| formula | system | method | remark | result |
|---|---|---|---|---|
| amorphous Ga-Zn oxide (Ga:Zn = 1:1) | O atom (bonded to 2 Ga and 2 Zn at 1.90 to 2.11 Å), defect-free, quenched sample 2 | HSE06 on r2SCAN geometries | such values missed their lab check; a learned potential made the glass | NQCC C_Q for ¹⁷O 1.85 MHz |
| a-InGaZnO4 | O atom (bonded to 1 Ga and 3 Zn; 3.24 Å from the defect) at interstitial H (charge -1; as a hydroxyl; nearest metals Ga at 2.2 Å, Ga at 2.5 Å, Ga at 2.7 Å, Zn at 2.8 Å and In at 3.0 Å) | r2SCAN meta-GGA | such values missed their lab check; a learned potential made the glass; metals trap two of the electrons, and in HSE06 such forms are almost never as stable as charge +1; includes a lasting rearrangement of the glass | NQCC C_Q for ¹⁷O 3.65 MHz; quadrupole asymmetry parameter η 0.60 |
| amorphous 2:1:2 indium-gallium-zinc oxide | O atom (bonded to 2 In and 1 Zn; 3.02 Å from the defect) at interstitial H (charge -1; as H on metal; nearest metals Zn at 1.6 Å, In at 2.1 Å, Zn at 2.5 Å, Ga at 2.5 Å and Zn at 3.2 Å) | HSE06 on r2SCAN geometries | such values missed their lab check; a learned potential made the glass; usually not the lowest form at this charge; includes a lasting rearrangement of the glass | NQCC C_Q for ¹⁷O 4.29 MHz |
| amorphous oxide of In and Zn in the atomic ratio 2:1 | O atom (bonded to 4 In; 3.16 Å from the defect) at an O vacancy (charge +2; the missing O was bonded to 4 In; nearest metals In at 2.0 Å, In at 2.1 Å, In at 2.3 Å, In at 2.6 Å and In at 3.4 Å) | LAK on r2SCAN geometries | such values missed their lab check; a learned potential made the glass | NQCC C_Q for ¹⁷O -2.14 MHz |
| amorphous 2:1:1 indium-gallium-zinc oxide | O atom (bonded to 1 In and 2 Ga; 3.42 Å from the defect) at interstitial H (charge -1; as H on metal; nearest metals Zn at 1.6 Å, Zn at 1.7 Å, In at 2.6 Å, Ga at 2.9 Å and Zn at 3.2 Å) | HSE06 on r2SCAN geometries | such values missed their lab check; a learned potential made the glass; usually not the lowest form at this charge; includes a lasting rearrangement of the glass | NQCC C_Q for ¹⁷O 5.19 MHz |
| a-In2O3 | O atom (bonded to 4 In; 3.22 Å from the defect) at an O vacancy (charge 0; the missing O was bonded to 3 In; nearest metals In at 1.5 Å, In at 1.8 Å, In at 3.0 Å, In at 3.6 Å and In at 3.7 Å) | HSE06 on r2SCAN geometries | such values missed their lab check; a learned potential made the glass | NQCC C_Q for ¹⁷O -1.94 MHz |
| amorphous In-Ga-Zn oxide (In:Ga:Zn = 4:2:3) | O atom (neighbours Zn at 1.94 Å (which has 5 O), In at 2.08 Å (6 O), In at 2.13 Å (4 O); 2.72 Å from the defect) at an O vacancy holding one H (charge -1; as H on metal; the missing O was bonded to 2 In and 2 Zn; nearest metals In at 2.1 Å, Zn at 2.2 Å, Zn at 2.3 Å, In at 2.4 Å and In at 2.8 Å) | r2SCAN meta-GGA | such values missed their lab check; a learned potential made the glass; it may ionize in a larger cell; metals trap two of the electrons, and in HSE06 such forms are almost never as stable as charge +1 | NQCC C_Q for ¹⁷O 4.36 MHz; quadrupole asymmetry parameter η 0.69 |
| amorphous 1:2:1 indium-gallium-zinc oxide | O atom (bonded to 1 In, 1 Ga and 1 Zn; 3.79 Å from the defect) at interstitial H (charge -1; as H on metal; nearest metals Ga at 1.6 Å, Zn at 2.1 Å, Ga at 2.7 Å, Ga at 3.1 Å and Ga at 3.2 Å) | LAK on r2SCAN geometries | such values missed their lab check; a learned potential made the glass; usually not the lowest form at this charge; includes a lasting rearrangement of the glass | NQCC C_Q for ¹⁷O 5.27 MHz |
| amorphous oxide of Ga and Zn in the atomic ratio 5:1 | O atom (bonded to 3 Ga; 2.31 Å from the defect) at an O vacancy (charge +2; the missing O was bonded to 4 Ga; nearest metals Ga at 1.9 Å, Ga at 2.1 Å, Ga at 2.2 Å, Ga at 2.4 Å and Ga at 3.6 Å) | HSE06 on r2SCAN geometries | such values missed their lab check; a learned potential made the glass | NQCC C_Q for ¹⁷O 6.60 MHz |
| amorphous 1:3:2 indium-gallium-zinc oxide | O atom (bonded to 2 In and 2 Ga; 3.36 Å from the defect) at interstitial H (charge -1; as H on metal; nearest metals Ga at 1.5 Å, Zn at 2.6 Å, Ga at 3.0 Å, Ga at 3.0 Å and Ga at 3.1 Å) | LAK on r2SCAN geometries | such values missed their lab check; a learned potential made the glass; usually not the lowest form at this charge | NQCC C_Q for ¹⁷O -0.50 MHz |
| amorphous 3:1:1 indium-gallium-zinc oxide | O atom (bonded to 2 In, 1 Ga and 1 Zn; 3.53 Å from the defect) at an O vacancy (charge 0; the missing O was bonded to 3 In; nearest metals In at 1.7 Å, In at 2.0 Å, In at 2.6 Å, Zn at 3.3 Å and In at 3.6 Å) | LAK on r2SCAN geometries | such values missed their lab check; a learned potential made the glass | NQCC C_Q for ¹⁷O 2.68 MHz |
| amorphous oxide of In and Ga in the atomic ratio 1:1 | O atom (bonded to 3 In and 1 Ga; to 2 In and 1 Ga without the defect; 3.55 Å from the defect) at interstitial H (charge +1; as a hydroxyl; nearest metals In at 2.7 Å, Ga at 2.7 Å, In at 2.7 Å, Ga at 2.8 Å and In at 2.9 Å) | HSE06 on r2SCAN geometries | such values missed their lab check; a learned potential made the glass; includes a lasting rearrangement of the glass | NQCC C_Q for ¹⁷O -2.40 MHz |
| amorphous 2:2:1 indium-gallium-zinc oxide | O atom (bonded to 1 In and 2 Zn; 3.98 Å from the defect) at interstitial H (charge -1; as H on metal; nearest metals Zn at 1.6 Å, In at 2.0 Å, In at 3.3 Å, Ga at 3.4 Å and In at 3.6 Å) | LAK on r2SCAN geometries | such values missed their lab check; a learned potential made the glass; usually not the lowest form at this charge; includes a lasting rearrangement of the glass | NQCC C_Q for ¹⁷O 4.46 MHz |
| amorphous 1:1:4 indium-gallium-zinc oxide | O atom (bonded to 3 In and 1 Ga; 3.94 Å from the defect) at interstitial H (charge +1; as a hydroxyl; nearest metals Ga at 2.5 Å, Zn at 2.5 Å, Zn at 2.6 Å, Zn at 2.7 Å and In at 2.8 Å) | LAK on r2SCAN geometries | such values missed their lab check; a learned potential made the glass | NQCC C_Q for ¹⁷O 2.04 MHz |
| amorphous oxide of In and Zn in the atomic ratio 1:3 | O atom (bonded to 4 Zn; 2.98 Å from the defect) at an O vacancy (charge +2; the missing O was bonded to 1 In and 4 Zn; nearest metals Zn at 2.0 Å, Zn at 2.0 Å, In at 2.3 Å, Zn at 2.8 Å and Zn at 2.9 Å) | r2SCAN meta-GGA | such values missed their lab check; a learned potential made the glass | NQCC C_Q for ¹⁷O -2.57 MHz; quadrupole asymmetry parameter η 0.78 |
| amorphous 5:1:3 indium-gallium-zinc oxide | O atom (bonded to 1 In and 2 Ga; 2.80 Å from the defect) at interstitial H (charge -1; as a hydroxyl; nearest metals Ga at 2.4 Å, Ga at 2.6 Å, Zn at 2.6 Å, In at 2.7 Å and In at 2.8 Å) | HSE06 on r2SCAN geometries | such values missed their lab check; a learned potential made the glass; it may ionize in a larger cell; metals trap two of the electrons, and in HSE06 such forms are almost never as stable as charge +1; includes a lasting rearrangement of the glass | NQCC C_Q for ¹⁷O 4.42 MHz |